Calculated properties

r2SCAN shifted to the HSE06 gap predicts that B₂CaS₄ [Cc, no. 9] has a static index of refraction (electronic only) of 2.25, an optical dielectric constant of 5.05, an index of refraction n for 589 nm light of 2.34, a birefringence Δn at long wavelengths of 0.086, a double refraction for 589 nm light of 0.095 and a constringence of 19.

DFT (r2SCAN) gives the 155Gd nuclear gamma resonance (NGR) spectrum of CuGd₂S₄Tl [Cmcm, no. 63] a gadolinium isomer shift δIS (rel. to source in SmPd₃ matrix) of 0.54 mm/s, a signed quadrupole coupling constant (QCC) of Gd of 0.88 mm/s, an electric field gradient (EFG) Vzz at gadolinium nuclei of 1.99 ×10²¹ V/m² and a η of the EFG at Gd of 0.35.

DFT (r2SCAN) gives CGe₂Y₆ [P2₁/c, no. 14] an Y–C nearest-neighbor distance of 2.46 angstrom and an Y–Ge nearest-neighbor distance of 2.91 angstrom.

hybrid DFT (HSE06) gives AcCrO₃ [Pm3̄m, no. 221] a calculated direct band gap of 4.50 eV and a calculated band gap in the presence of spin-orbit coupling of 4.34 eV.

DFT (r2SCAN) gives Mn₂NNiRh [P4/mmm, no. 123] an imaginary part of the dielectric constant due to interband transitions at 3 eV of 16 and an imaginary part of the dielectric constant due to interband transitions at 5 eV of 7.4.

DFT (r2SCAN) gives Ta2CrB6 [P6/mmm] a colour parameter L* of 81, a CIELAB a* of 1, a b* (CIELAB color) of 4 and a CIE 1976 a,b chroma of 5.

DFT (r2SCAN) predicts that AlHoPt [Pnma, no. 62] has a Ho-5d N(EF) per eV per Ho atom of 0.52, a Pt-5d N(EF) per eV per Pt atom of 0.15 and an Al-3p N(EF) per eV per Al atom of 0.40.

DFT (r2SCAN) predicts that Bi₄HfTi₄ [I4/m, no. 87] has a Ti–Bi nearest-neighbor distance of 2.88 angstrom and a Hf–Ti nearest-neighbor distance of 3.06 angstrom.